crystal & symmetry & case & method & remark & result & experiment \\
\hline
ScHS2 & Cmc21 & +1.5% biaxial strain in the (010) plane, other dimensions held & PBE+D3(BJ) & - & mean nearest-neighbour distance 1.965 Å; distance from sulfur to the closest atom in its first coordination shell 1.365 Å; maximum distance from S to its first-shell neighbors 2.610 Å & - \\
WTa & P2/m & - & revPBE & - & electronic DOS in a window of about ±0.2 eV centered on the Fermi energy 0.773 states/eV per atom & - \\
AlCu$_{2}$Ag$_{2}$ & R3m & -0.8% (0001) biaxial strain & PBEsol & - & electronic DOS in a window of about ±0.2 eV centered on the Fermi energy 0.291 states/eV per atom; E$_{strain}$ 1.409 meV atom⁻¹; mean in-plane stress σ$_{∥}$ (positive = tensile) -1.871 GPa & - \\
Pb$_{4}$S$_{2}$SeTe & R3m & - & MACE-MPA-0 (machine-learned potential) & - & heat of formation -0.51 eV atom⁻¹ & - \\
Ge$_{3}$P$_{4}$ & P31c & - & HSE03 & - & theoretical VBM–CBM gap 0.48 eV & - \\
PdCoRuSi$_{6}$ & Imm2 & - & SevenNet-l3i5 (machine-learned potential) & doubtful: it relaxed to a cell whose proportions differ from the given one's by over 8% & heat of formation -0.41 eV atom⁻¹ & - \\
MoNbZrN$_{3}$ & P2$_{1}$/m & uniaxial strain ε = +1% along [001] & PBE & - & electronic DOS in a window of about ±0.4 eV centered on the Fermi energy 0.216 states/eV per atom & - \\
GeAs$_{2}$STe$_{3}$ & - & atomically thin sheet & HSE06@PBE & doubtful: the step to a band edge, which was taken from another method's bands, may not hold here & ionization potential 4.81 eV & - \\
AlGaPSb & R3m & - & r²SCAN & - & hole eff. mass (directional harmonic avg.) 0.169 m0 & - \\
Zn$_{3}$SSe$_{2}$ & P3m1 & - & LDA & - & theoretical minimum direct band gap 1.215 eV & - \\
NbWS$_{2}$Se$_{2}$ & P3m1 & +1.6% (0001) biaxial strain & LDA & - & electronic DOS in a window of about ±0.2 eV centered on the Fermi energy 0.474 states/eV per atom & - \\
Cd$_{3}$SeTe$_{2}$ & P3m1 & P3m1 ordered phase, 17% dissimilar pairs & PW91 & doubtful: it includes the strain energy of another functional's geometry & ΔE relative to the P3m1 ordered structure (33% unlike pairs) -0.994 meV atom⁻¹ & - \\
MnCo$_{2}$Fe$_{3}$ & P4/mmm & - & WC & - & net magnetization 2.01 μ_B/atom & - \\
CaZn5O6 & Cm & - & PBE & - & D$_{calc}$ 4.852 g/cc; mean nearest-neighbour distance 2.015 Å; lattice constant a 12.24 Å; unit-cell parameter b 3.376 Å; c-axis length 7.919 Å; angle β between the conventional lattice vectors a and c 104.5 ° & - \\
Ti$_{2}$ZrBa$_{3}$O$_{9}$ & Cmmm & uniaxial strain ε = -1.5% along [100] & rigid-ion Morse (force field) & - & E$_{strain}$ 2.519 meV atom⁻¹; uniaxial stress σ (positive in tension) -4.033 GPa & - \\
θ-TaN & P$\bar{6}$m2 & uniaxial ε_[1$\bar{1}$00] = +2.4%, ε$_{⊥}$ = 0 & PBEsol & - & electronic DOS in a window of about ±0.2 eV centered on the Fermi energy 0.031 states/eV per atom; E$_{strain}$ 12.18 meV atom⁻¹; uniaxial stress σ (positive in tension) 15.12 GPa & - \\
MnTe$_{2}$ & Pa$\bar{3}$ & +1.5% (110) biaxial strain & PBE & - & net magnetization 1.06 μ_B/atom & - \\
Hf2CaBaO6 & #123 & at the lattice parameters of BaPbHf2O6 & PBEsol & doubtful & hole eff. mass (directional harmonic avg.) 1.216 m0 & - \\
PtCrS$_{4}$ & P2/m & - & r²SCAN & - & net magnetization 0.43 μ_B/atom & - \\
Pt$_{4}$SiSn$_{3}$ & Pm & - & TPSS & - & electronic DOS in a window of about ±0.2 eV centered on the Fermi energy 0.268 states/eV per atom & - \\
CdFeO2 & P4/mmm & - & PW91+U & - & electronic DOS in a window of about ±0.2 eV centered on the Fermi energy 0.071 states/eV per atom; degree of spin polarisation around E$_{F}$ 63.01 %; maximum spin magnetic moment on a single atom 3.703 μ_B & - \\
AlInCdO$_{4}$ & R3m & - & SevenNet-0+D3(BJ) (machine-learned potential) & - & heat of formation -1.97 eV atom⁻¹ & - \\
InPS$_{4}$ & I$\bar{4}$ & -1% (001) biaxial strain & LDA & - & E$_{strain}$ 0.429 meV atom⁻¹; mean in-plane stress σ$_{∥}$ (positive = tensile) -0.224 GPa & - \\
Pt$_{5}$S$_{7}$Se$_{3}$ & P3m1 & uniaxial ε_[1$\bar{1}$00] = +1.6%, ε$_{⊥}$ = 0 & rev-vdW-DF2 & - & E$_{strain}$ 2.750 meV atom⁻¹; uniaxial stress σ (positive in tension) 3.001 GPa & - \\
TiZr$_{2}$GeO$_{8}$ & Cm & -1.2% (010) biaxial strain & r²SCAN & - & maximum distance from Zr to its first-shell neighbors 2.196 Å; out-of-plane strain ε$_{⊥}$ for the (010) orientation 0.970 % & - \\
GaAl2P3 & Cc & - & HSE06@PBE & - & theoretical minimum direct band gap 2.672 eV & - \\
YNaAsBr & R3m & - & LDA & - & lattice constant a 4.123 Å; c-axis length 20.62 Å; D$_{calc}$ 4.378 g/cc; mean nearest-neighbour distance 2.841 Å; distance from yttrium to the closest atom in its first coordination shell 2.721 Å; maximum distance from Y to its first-shell neighbors 3.046 Å & - \\
MgZnSn2O6 & R3 & -1.2% biaxial strain in the (0001) plane & PBE+D3(BJ) & - & volume 11.6 A^3/atom & - \\
beta-SiBr$_{4}$ & - & +0.5% (100) biaxial strain & LDA & - & hole eff. mass (directional harmonic avg.) 2.321 m0 & - \\
MnTe & Fm$\bar{3}$m & - & LDA & not the ground state & elastic constant C$_{12}$ 15.95 GPa; elastic constant C$_{44}$ 27.11 GPa; maximum spin magnetic moment on a single atom 4.395 μ_B; Poisson's ratio (Voigt–Reuss–Hill average) 0.227; longitudinal sound speed in the polycrystalline material 3.921 km s⁻¹; transverse sound velocity v$_{t}$ of the polycrystalline aggregate 2.330 km s⁻¹ & MnTe (NiAs type, P63/mmc): ordered moment 5 μB (for Mn); MnTe (hexagonal, P63/mmc): longitudinal speed of sound 3.32 km/s (306 K, in 40 kOe magnetic field), transverse speed of sound 1.73 km/s (321 K, in 40 kOe magnetic field) \\
RhPbAs$_{2}$ & R3m & at 4 gigapascals & PBEsol & - & volume 23.7 A^3/atom & - \\
wurtzite SiGe & P63mc & - & PBE & - & volume 22.1 A^3/atom & - \\